Calculated properties

According to DFT (PBEsol), Ta2WMo2C5 (P3m1) has a second-order elastic constant C44 of 195.6 GPa, a Poisson's ratio from the Hill-averaged bulk and shear moduli of 0.249, a v_L (polycrystal) of 7.136 km/s, a polycrystalline transverse sound velocity of 4.127 km/s and an elastic Debye temperature θ_D of 620.5 K.
At the r2SCAN meta-GGA level, ordered Ga0.5Al0.5As (P3m1, #156) ((0001) in-plane biaxial strain of +1%) shows a calculated bandgap of 1.06 eV.
At the DFT (PBEsol) level, ScZrRhCu (F-43m) (+2.25% biaxial strain in the (001) plane, other dimensions held) shows a near-Fermi-level density of states (DOS, window half-width ≈ 0.2 eV) of 0.779 states/eV per atom, a Fermi-surface average of v_F of 3.790 10⁵ m/s, a strain energy of 15.16 meV/atom and a direction-averaged in-plane stress σ_ip (positive for tension) of 6.117 GPa.
According to DFT (PBEsol), Ba2SrNa (P4mm, #99) has a near-Fermi-level density of states (DOS, window half-width ≈ 0.2 eV) of 1.380 states/eV per atom, a Fermi-surface average of v_F of 2.139 10⁵ m/s, a G_VRH of 4.62 GPa, a Young's modulus (Voigt–Reuss–Hill average) of 11.91 GPa, an isotropically averaged Drude plasma energy of 2.132 eV and an ab-plane unscreened plasma frequency of 2.333 eV.
According to HSE06 hybrid DFT, alpha-Ti (P63/mmc) (+3.6% shear strain between [0001] and [11-20]) has a calculated bandgap of 0.00 eV. When unstrained Ti (P63/mmc) is measured, the band gap is 0 eV (a metal, no gap).
According to r2SCAN meta-GGA, InGaAlN3 (P3m1) has a lowest optical phonon frequency at Γ (imaginary shown as negative) of 96.45 cm-1, an average lattice thermal conductivity at room temperature of 66.63 W/mK, an in-plane (⊥ c) lattice thermal conductivity at room temperature of 78.95 W/mK, a c-axis lattice thermal conductivity at room temperature of 41.98 W/mK and an isotopically pure lattice thermal conductivity κ_pure at room temperature, averaged over x, y and z of 68.37 W/mK.
At the SevenNet-l3i5 (machine-learned potential) level, ordered LaCo2Si1.5Ge0.5 (Amm2, #38) shows a polycrystalline transverse sound velocity of 2.624 km/s and an elastic Debye temperature θ_D of 344.4 K.
According to r2SCAN meta-GGA, orthorhombic CZSiS ((001) in-plane biaxial strain of +0.75%) has a maximum distance from Cu to its first-shell neighbors of 2.317 Å and a lattice strain perpendicular to the (001) planes of -0.419 %.
At the PET-OMat-S (machine-learned potential) level, ordered Rb0.5K0.5CaAs (P4mm, #99) shows a second-order elastic constant C44 of 5.53 GPa, a Poisson's ratio from the Hill-averaged bulk and shear moduli of 0.294, a v_L (polycrystal) of 3.475 km/s, a polycrystalline transverse sound velocity of 1.878 km/s and an elastic Debye temperature θ_D of 190.8 K.
According to rSCAN, AgLaSn (P4/nmm, #129) has a near-Fermi-level density of states (DOS, window half-width ≈ 0.2 eV) of 0.294 states/eV per atom.
According to DFT-LDA, LaPtAsO6 (P312, #149) (keeping the LaPtSbO6 lattice) has a lowest optical phonon frequency at Γ (imaginary shown as negative) of 106.4 cm-1, a one-third of the trace of the high-frequency dielectric tensor of 5.277, a n_∞ (orientational average) of 2.297 and a birefringence (n_e − n_o) of -0.327.
According to optB88-vdW, Sn5S2Se2Te (R3m) (remark: doubtful: the gap is so narrow that the bands may be inverted) has a directionally averaged hole effective mass (harmonic mean) of 0.187 m_0.
At the HSE06 hybrid DFT level, CaRhNiGa2 (I-4m2) shows a calculated bandgap of 0.00 eV.
At the HSE06 hybrid DFT level, TaNb2TiC4 (P3m1, #156) shows a cell volume per atom of 12.5 Å³ per atom.
At the LDA (VWN) level, HfPdCuIn (F-43m) (+3% biaxial strain in the (110) plane) shows a near-Fermi-level density of states (DOS, window half-width ≈ 0.2 eV) of 0.419 states/eV per atom and a Fermi-surface average of v_F of 4.947 10⁵ m/s.
At the DFT (PBEsol) level, dinickel silicide (Pmmn, #59) shows an E_f of -0.57 eV atom⁻¹. Experimentally, Ni2Si (Pnma) has a formation enthalpy of -140.7 kJ/mol, or -0.4861 eV/atom (298 K).
According to PET-OMAD-S (machine-learned potential), KLiTe (P4/nmm) has an E_f of -1.08 eV atom⁻¹.
According to rev-vdW-DF2, ordered Mg0.25Cd0.75S (P-43m, #215) ((001) in-plane biaxial strain of -2.4%) has a strain energy of 4.515 meV/atom and a direction-averaged in-plane stress σ_ip (positive for tension) of -1.171 GPa.
According to r2SCAN meta-GGA, NbPtGa (F-43m, #216) ([001] axis strained uniaxially by +2%) has a cell volume per atom of 18.3 Å³ per atom.
According to DFT-LDA, ordered CuIn0.5Al0.5O2 (C2/m, #12) (remark: doubtful: it includes the strain energy of another functional's geometry) has an E_f of -1.80 eV atom⁻¹.
According to MACE-MPA-0 (machine-learned potential), Sc3RhIn2 (P4/mmm, #123) has a second-order elastic constant C44 of 51.99 GPa, a Poisson's ratio from the Hill-averaged bulk and shear moduli of 0.304, a v_L (polycrystal) of 4.311 km/s, a polycrystalline transverse sound velocity of 2.290 km/s and an elastic Debye temperature θ_D of 277.4 K.
According to HSE06 hybrid DFT, FeB (Cmcm) (+2.4% biaxial strain in the (001) plane, other dimensions held) (remark: doubtful: the cells may be in different spin or electronic states, so their differences needn't come from the stated change) has a lowest optical phonon frequency at Γ (imaginary shown as negative) of 124.2 cm-1.
According to DFT (PBEsol), LaVO4 (I41/a) has a theoretical density of 5.329 g/cm³, an average distance from each atom to its closest neighbor of 1.848 Å, a cell length a of 5.167 Å, a cell parameter along the c axis of 11.85 Å and a mean La-site bond distance (CN = 8) of 2.500 Å.
According to HSE06 hybrid DFT, NaBaHgBi (F-43m, #216) has a calculated E_g^dir of 1.090 eV.